DFT results

1. fragmentation of surface-bound MoO2(HCl)(NH2)Cl into surface-bound MoO2(NH2)Cl and HCl on the (001) face of beta-Mo2N terminated by molybdenum and nitrogen: optB88-vdW//rev-vdW-DF2 (remark: this method puts whole depositions too far uphill) Δ_rE for separately adsorbed species -0.13 eV
2. elementary step Ta(NH2)(HF)F2(ad) → Ta(NH2)F2(ad) + HF(ad) on ε-TaN(10-11) terminated by N atoms: rev-vdW-DF2 (remark: a reactant or product has no intact minimum) Ta–F distance in the transition state, breaking bond 3.15 Å, TS imaginary mode frequency with a frozen slab (absolute value) 55 cm⁻¹, q_Bader(ads) at the TS -0.06 e, ΔZPE‡ (forward) 0.01 eV
3. gas-phase dissociative ionization e⁻ + SeH(OiPr) → Se(OiPr)⁺ + H + 2 e⁻: r2SCAN-D4//ωB97X-D3(BJ) (remark: not checked against measurements) thermodynamic energy threshold E_thr at 0 K 11.11 eV
4. formation of Si(OH)2(OOH)(GeH3) and GeH4 from H2O2 and Si(OH)2(GeH3)2 in aqueous solution, undissociated species, c = 1 mol/L, pure H2O as implicit solvent only: DLPNO-CCSD(T)/CBS//B3LYP-D4 plus ωB97M-V/SMD solvation (remark: checked against only a few measurements) ΔG of reaction (25 °C) -83.8 kJ mol⁻¹
5. clean Ru(0001) surface, reaction HfCp(NMe2)3 → Hf(C5H5)(NMe2)2* + NMe2* (HfCp(NMe2)3 = (cyclopentadienyl)tris(dimethylamido)hafnium) at a full inhibitor layer of CF3COOH (bound by CF3COOH → C2O2F3* + ½ H2; 6.3 per nm²), less one molecule per cell,, supercell area 1.57 nm², p_gas = 10 Pa: transition-state theory on rev-vdW-DF2//r2SCAN+rVV10 (remark: not checked against measurements; an unconfirmed saddle; the adsorbed precursor is ionized, so this holds only at about one per cell; the inhibitors move aside, over an unknown barrier; the product can fall back, so it assumes a further step that takes 1 s; with estimated vibrations) log10 of the site-normalized net reaction rate in s⁻¹ at 150 °C, with competing channels neglected -34.0, log10 of the site-normalized net reaction rate in s⁻¹ at 250 °C, with competing channels neglected -31.4, log10 of the site-normalized net reaction rate in s⁻¹ at 350 °C, with competing channels neglected -29.6
6. zinc blende GaN with Zr on 12.5% of the cation sites and compensating vacancies on 4.17% of the cation sites, stress-free, one quasi-random Ga40Zr6N48 cell: r2SCAN+rVV10 (remark: not checked against measurements) lattice constant a 4.536 Å
7. MoP (P-6m2), freestanding (10-10) thin film (t = 1.12 nm), 8 atomic layers thick, inequivalent surfaces, P-terminated top covered by an ordered fluorine overlayer at 9.7 atoms nm⁻²: r²SCAN adsorbate height h_F measured from the film's topmost atom 1.59 Å, shortest F–P adsorbate–substrate distance 1.59 Å
8. gas-phase reaction ZrCl4(SMe2) → ZrCl4 + Me2S: ωB97M(2)//PBE0-D3(BJ) (remark: not checked against measurements) BDE_298 75.8 kJ mol⁻¹